With LDA, we obtain for the (11-20) surface of Ni2Cu4Al [R3m, rhombohedral] (film thickness 6.4 Å) a net spin moment of 0.07 Bohr magnetons per atom. Calculations on the (110) surface of HoCu2In [Fm-3m] (4.6 Å film) with PBEsol yield a net spin moment of 0.89 Bohr magnetons per atom. Calculations on NiPt3Pd8Tl4 [I4/mmm, tetragonal] with r2SCAN yield a net spin moment of 0.11 Bohr magnetons per atom. With r2SCAN, we obtain for MnFe2PtNi2 [P4mm] (remark: not the ground state) a net spin moment of 1.90 Bohr magnetons per atom. Calculations on a (110) film of WRh8 (about 11 Å thick ({100} on the underlying cubic axes), with Co for the outermost Rh) with r2SCAN yield a net spin moment of 0.75 Bohr magnetons per atom. Calculations on the (1 0 0) surface of GdCuGa3 [I4mm, tetragonal] (film thickness 8.2 Å) with r2SCAN yield a net spin moment of 1.44 Bohr magnetons per atom. Calculations on the (1 0 0) surface of Ru2Co3 [C2/m, monoclinic] (film thickness 10.9 Å) with r2SCAN yield a net spin moment of 1.60 Bohr magnetons per atom. Calculations on a freestanding sheet of UNI [P4/nmm, tetragonal] (2L) with LDA+U yield a net spin moment of 0.67 Bohr magnetons per atom.